Simulation summary

formula, symmetry, method, high-frequency dielectric constant ε∞ (r2SCAN)
tetragonal ordered Ba0.5Ca0.5H2, "P4/nmm, No. 129", r2SCAN, 3.87
orthorhombic LiSr2Nb5O10, "Cmc21, No. 36", r2SCAN, 7.91
triclinic PbBi6O8(SO4)3, "P-1, No. 2", r2SCAN, 5.13
monoclinic SrYGaGeO6, "Pc, No. 7", r2SCAN, 4.15
tetragonal Ta2Ir2GaAs, "I-42d, No. 122", r2SCAN, 17.36
Sr2SnGeS4, Cm, r2SCAN, 6.72
tetragonal ordered Mg0.5Hg0.25Cd0.25S, "I-42m, No. 121", r2SCAN, 5.02
rhombohedral ordered CaHf0.5Ti0.5O3, "R3, No. 146", r2SCAN, 4.04
rhombohedral Al4B6O15, "R3, No. 146", r2SCAN, 2.58
rhombohedral Zn2InTaO6, "R3, No. 146", r2SCAN, 4.56
orthorhombic Cs2AgVSe4, "Fddd, No. 70", r2SCAN, 5.22
tetragonal Bi2O2Te, "I4/mmm, No. 139", r2SCAN, 13.28
orthorhombic SmZrO2N, "Pmn21, No. 31", r2SCAN, 5.79
trigonal InNbMoO7, "P-3, No. 147", r2SCAN, 4.49
triclinic Zr3Ti6SbO20, "P1, No. 1", r2SCAN, 5.97
Rb2SrHfO4, P2/c, r2SCAN, 3.40